{"compound": "α-cristobalite SiO2(101) with a single-silanol density of 4.9 nm⁻²", "system": "band of the Si-O stretch of OH bonded to Si (mixed with the motion of the slab's own bonds; bend of OH bonded to Si; the higher in wavenumber of 2 such; 8 modes per cell) at the reacting site before the step O-MoOCl3* + H → O-MoOCl2* + HCl (earlier: MoOCl4 binds at O-H and loses Cl as HCl), computational cell 1.6 nm² in area", "method": "r²SCAN+rVV10", "remark": "such values missed their lab check in r2SCAN+rVV10", "intensity-weighted band centre (harmonic) [cm-1]": 949, "harmonic vibrational frequency upon H-to-D isotopic substitution [cm-1]": 930}